| Crystal | Space group | System | Method | Atomic volume [Å³/atom] |
|---|---|---|---|---|
| CaHfGeO5 | No. 15 | (001) in-plane biaxial strain of +3% | PBEsol | 13.7 |